SiHF(SiH₃)₂ + H₂O reaction yielding SiHF(OH)(SiH₃) + SiH₄ in water, un-ionized molecules at 1 M in pure water, without explicit solvation by DLPNO-CCSD(T)/CBS//B3LYP-D4 plus ωB97M-V/SMD solvation (remark: checked against only a few measurements) => free-energy change ΔG from reactants to products at 25 °C -107.0 kJ/mol
H₂O₂(aq) + Zn(OH)(OGa(OH)₂(H₂O))(H₂O)₂(aq) → Ga(OH)₂(OOH)(H₂O)(aq) + Zn(OH)₂(H₂O)₂(aq), un-ionized molecules at 1 M in pure water, without explicit solvation by DLPNO-CCSD(T)/CBS//B3LYP-D4 plus ωB97M-V/SMD solvation (remark: checked against only a few measurements) => free-energy change ΔG from reactants to products at 25 °C 69.3 kJ/mol
the aqueous reaction HCl + SiF3(OSiH3) → SiF3Cl + SiH3(OH), undissociated molecules at 1 mol/L in pure water, no explicit solvent by DLPNO-CCSD(T)/CBS//B3LYP-D4 plus ωB97M-V/SMD solvation (remark: checked against only a few measurements) => free-energy change ΔG from reactants to products at 25 °C 36.4 kJ/mol
the aqueous reaction HF + Ge(OH)3(OSiH3) → SiH3(OH) + GeF(OH)3, undissociated molecules at 1 mol/L in pure water, no explicit solvent by ωB97M-V/C-PCM//B3LYP-D4 (remark: checked against only a few measurements) => free-energy change ΔG from reactants to products at 25 °C -17.2 kJ/mol
HF + Ge(OH)(GeH₃)₃ reaction yielding H₂O + GeF(GeH₃)₃ in water, un-ionized molecules at 1 M in pure water, without explicit solvation by LC-ωPBE-D3(BJ)/SMD//B3LYP-D4 (remark: checked against only a few measurements; the continuum hydrates HF too weakly) => free-energy change ΔG from reactants to products at 25 °C -31.9 kJ/mol
aqueous reaction HOOCCOOH + Sn(OH)3(OIn(OH)2(H2O)) → Sn(OH)3(OC(O)(C(O)(OH))) + In(OH)3(H2O), un-ionized molecules at 1 M in pure water, without explicit solvation by ωB97M-V/C-PCM//B3LYP-D4 (remark: checked against only a few measurements) => free-energy change ΔG from reactants to products at 25 °C 0.5 kJ/mol
the aqueous reaction CH3C(O)OOH + Si(GeH3)3(OSiH3) → CH3COOH + Si(GeH3)2(OGeH3)(OSiH3), undissociated molecules at 1 mol/L in pure water, no explicit solvent by ωB97M-V/C-PCM//B3LYP-D4 (remark: checked against only a few measurements) => free-energy change ΔG from reactants to products at 25 °C -445.2 kJ/mol
HF + Si(OH)₃(CH₂NH₂) reaction yielding CH₃(NH₂) + SiF(OH)₃ in water, un-ionized molecules at 1 M in pure water, without explicit solvation by r2SCAN-D4/SMD//B3LYP-D4 (remark: checked against only a few measurements; the continuum hydrates HF too weakly) => free-energy change ΔG from reactants to products at 25 °C -158.9 kJ/mol
the aqueous reaction H2O + H8O7Si5 (SMILES O[Si]12O[SiH2]O[SiH](O[SiH2]O1)O[SiH2]O2) → H10O8Si5 (SMILES O[SiH2]O[SiH]1O[SiH2]O[Si](O)(O)O[SiH2]O1), undissociated molecules at 1 mol/L in pure water, no explicit solvent by LC-ωPBE-D3(BJ)/SMD//B3LYP-D4 (remark: checked against only a few measurements) => free-energy change ΔG from reactants to products at 25 °C 19.3 kJ/mol
aqueous-phase reaction between H₂O₂ and Sn(OH)₃(OIn(OH)₂(H₂O)) producing Sn(OH)₃(OOH) and In(OH)₃(H₂O), un-ionized molecules at 1 M in pure water, without explicit solvation by DLPNO-CCSD(T)/CBS//B3LYP-D4 plus ωB97M-V/SMD solvation (remark: checked against only a few measurements) => free-energy change ΔG from reactants to products at 25 °C 22.5 kJ/mol
H₂O(aq) + Ga(OH)₂(OGaF₂(H₂O))(H₂O)(aq) → GaF₂(OH)(H₂O)(aq) + Ga(OH)₃(H₂O)(aq), un-ionized molecules at 1 M in pure water, without explicit solvation by r2SCAN-D4/SMD//B3LYP-D4 (remark: checked against only a few measurements) => free-energy change ΔG from reactants to products at 25 °C 40.5 kJ/mol
H₂O + GeH(OH)(GeH₃)₂ reaction yielding H₂ + Ge(OH)₂(GeH₃)₂ in water, un-ionized molecules at 1 M in pure water, without explicit solvation by r2SCAN-D4/SMD//B3LYP-D4 (remark: checked against only a few measurements) => free-energy change ΔG from reactants to products at 25 °C -23.2 kJ/mol
SiF(SiH₃)₃ + H₂O₂ reaction yielding SiF(SiH₃)₂(OSiH₃) + H₂O in water, un-ionized molecules at 1 M in pure water, without explicit solvation by DLPNO-CCSD(T)/CBS//B3LYP-D4 plus ωB97M-V/SMD solvation (remark: checked against only a few measurements) => free-energy change ΔG from reactants to products at 25 °C -526.7 kJ/mol
the aqueous reaction H2O + SiF3(OP(O)(OH)2) → H3PO4 + SiF3(OH), undissociated molecules at 1 mol/L in pure water, no explicit solvent by DLPNO-CCSD(T)/CBS//B3LYP-D4 plus ωB97M-V/SMD solvation (remark: checked against only a few measurements) => free-energy change ΔG from reactants to products at 25 °C -22.6 kJ/mol
aqueous-phase reaction [Al(OH)₃(NH₂)]⁻ + HCl → [AlCl(OH)₃]⁻ + NH₃, un-ionized molecules at 1 M in pure water, without explicit solvation by ωB97M-V/SMD//B3LYP-D4 (remark: checked against only a few measurements) => free-energy change ΔG from reactants to products at 25 °C -126.3 kJ/mol, Δ_rE (electronic) -134.1 kJ/mol
HCl(aq) + Y(OH)₂(OYF(OH)(H₂O))(H₂O)(aq) → YFCl(OH)(H₂O)(aq) + Y(OH)₃(H₂O)(aq), un-ionized molecules at 1 M in pure water, without explicit solvation by ωB97M-V/C-PCM//B3LYP-D4 (remark: checked against only a few measurements) => free-energy change ΔG from reactants to products at 25 °C -26.6 kJ/mol
the aqueous reaction H2O + Sn(OH)3(OSi(OH)3) → Si(OH)4 + Sn(OH)4, undissociated molecules at 1 mol/L in pure water, no explicit solvent by PBE0-D3(BJ)/SMD//B3LYP-D4 (remark: checked against only a few measurements) => free-energy change ΔG from reactants to products at 25 °C -5.8 kJ/mol
aqueous-phase reaction between HF and Ta(O)(OH)₂(NHTa(O)(OH)₂) producing Ta(O)(OH)₂(NH₂) and Ta(O)F(OH)₂, un-ionized molecules at 1 M in pure water, without explicit solvation by DLPNO-CCSD(T)/CBS//B3LYP-D4 plus ωB97M-V/SMD solvation (remark: checked against only a few measurements; the continuum hydrates HF too weakly) => free-energy change ΔG from reactants to products at 25 °C -83.6 kJ/mol
the aqueous reaction H2O + Y(OH)2(OSi(OH)3)(H2O) → Si(OH)4 + Y(OH)3(H2O), undissociated molecules at 1 mol/L in pure water, no explicit solvent by PBE0-D3(BJ)/SMD//B3LYP-D4 (remark: checked against only a few measurements) => free-energy change ΔG from reactants to products at 25 °C 27.6 kJ/mol
aqueous reaction H2O2 + H16Si10 (SMILES [SiH2]1[SiH]2[SiH2][SiH]3[SiH2][SiH]1[SiH2][SiH]([SiH2]2)[SiH2]3) → H2O + H16OSi10 (SMILES O[Si]12[SiH2][SiH]3[SiH2][SiH]([SiH2][SiH]([SiH2]3)[SiH2]1)[SiH2]2), un-ionized molecules at 1 M in pure water, without explicit solvation by PBE0-D3(BJ)/SMD//B3LYP-D4 (remark: checked against only a few measurements) => free-energy change ΔG from reactants to products at 25 °C -389.1 kJ/mol
solution-phase reaction H₃PO₄ + GeH(OH)(GeH₃)₂ → H₂O + P(O)(OH)₂(OGeH(GeH₃)₂) with water as the solvent, un-ionized molecules at 1 M in pure water, without explicit solvation by DLPNO-CCSD(T)/CBS//B3LYP-D4 plus ωB97M-V/SMD solvation (remark: checked against only a few measurements) => free-energy change ΔG from reactants to products at 25 °C -14.2 kJ/mol
H₂O₂ + SiH(OH)₂(SiH₃) reaction yielding H₂O + Si(OH)₃(SiH₃) in water, un-ionized molecules at 1 M in pure water, without explicit solvation by ωB97M-V/C-PCM//B3LYP-D4 (remark: checked against only a few measurements) => free-energy change ΔG from reactants to products at 25 °C -446.1 kJ/mol
solution-phase reaction H₂O + Si(OH)₃(OSi(OH)₃) → Si(OH)₄ + Si(OH)₄ (solvent: water), un-ionized molecules at 1 M in pure water, without explicit solvation by PBE0-D3(BJ)/SMD//B3LYP-D4 (remark: checked against only a few measurements) => free-energy change ΔG from reactants to products at 25 °C 0.2 kJ/mol
the aqueous reaction H3PO4 + [Si(OH)3(OIn(OH)3)]⁻ → [P(O)(OH)2(OIn(OH)3)]⁻ + Si(OH)4, undissociated molecules at 1 mol/L in pure water, no explicit solvent by ωB97M-V/C-PCM//B3LYP-D4 (remark: checked against only a few measurements) => free-energy change ΔG from reactants to products at 25 °C -42.7 kJ/mol